Simulation summary

When 1T-SiTe<sub>2</sub> in P-3m1, #164 is calculated with rev-vdW-DF2, the net spin moment is 0.00 μB/atom.
We ran r2SCAN+U on Ca6CdMnO8 in P4/mmm and found that its net spin moment is 0.00 μB/atom.
We ran r2SCAN+rVV10 on Mg4GeSi in R-3m and found that its net spin moment is 0.00 μB/atom.
When NiAlTeO<sub>6</sub> in Pc, #7 is calculated with r2SCAN+U, the net spin moment is 0.00 μB/atom.
When ScPt2In2 in Pmmn is calculated with r2SCAN meta-GGA, the net spin moment is 0.00 μB/atom.
When ZnAlCrO<sub>4</sub> in Imma, #74 is calculated with r2SCAN+U, the net spin moment is 0.00 μB/atom.
When LiSbO<sub>3</sub> in Pnna, #52 is calculated with HSE06 hybrid DFT, the net spin moment is 0.00 μB/atom.
When CsBaBi<sub>2</sub> in P4/mmm, #123 is calculated with r2SCAN meta-GGA, the net spin moment is 0.00 μB/atom.
We ran r2SCAN meta-GGA on TbAu2Si2 in I4/mmm (remark: 4f moments left out) and found that its net spin moment is 0.00 μB/atom.
We ran r2SCAN meta-GGA on K<sub>4</sub>OsO<sub>6</sub> in R-3c, #167 and found that its net spin moment is 0.00 μB/atom.
We ran r2SCAN meta-GGA on Sr3In4Pb in Cmcm and found that its net spin moment is 0.00 μB/atom.
When Sc<sub>3</sub>InO in Pm-3m, #221 is calculated with r2SCAN+rVV10, the net spin moment is 0.00 μB/atom.
When Y3GaN in Pm-3m is calculated with r2SCAN meta-GGA, the net spin moment is 0.00 μB/atom.
We ran r2SCAN+rVV10 on Sr<sub>2</sub>Ga<sub>3</sub> in Cmcm, #63 and found that its net spin moment is 0.00 μB/atom.
When Zr<sub>2</sub>NiGa<sub>3</sub> in R-3m, #166 is calculated with r2SCAN meta-GGA, the net spin moment is 0.00 μB/atom.
We ran HSE06+D3 on POBr3 in Pnma and found that its net spin moment is 0.00 μB/atom.